At the LDA on r2SCAN+rVV10 geometries level, a Pca2_1 ZrO$_2$ (110) slab in vacuum (8 cation layers) (unpassivated surfaces, 2×1 lateral cell, c as the polar axis) (remark: not checked against measurements) shows a specific surface energy (mean of both faces) of 1.72 J/m2, a ΔE$_{tot}$ w.r.t. the bulk P21/c phase of 539.4 meV per cation, a bulk energy difference ΔE, parent phase minus monoclinic (P21/c) phase of 40.1 meV per cation and an unsigned vacuum potential jump ΔV$_{vac}$ between opposite faces of 0.01 eV.